Simulation summary

At the r2SCAN+rVV10 level, a ferroelectric o-phase (Pca21) Hf0.5Zr0.5O2 (001) layer between two grounded Ta-terminated TaN (111) contacts (8 cation planes thick, ordered alloy, rock-salt TaN strained to fit the film, abrupt single-domain model, polarization counted from cubic fluorite, with 1/2 O added and 1/2 H added for each outermost cation at its top interface, polarized toward the top interface, at the interface that the polarization points toward) (remark: not checked against measurements; an electrode reconstructed) shows a distance between the film's outermost cation plane and the first electrode plane of 2.77 angstrom, a first-layer buckling of the electrode of 0.49 angstrom, a Bader charge per unit area of the electrode half nearer the interface of 5.93 e/nm², an average Bader charge per H atom in the film's outermost H layer of -0.57 e, an average Bader charge per O atom in the film's outermost O layer of -1.30 e and a Δz_max of the film's H beyond its outermost cations of 2.13 angstrom.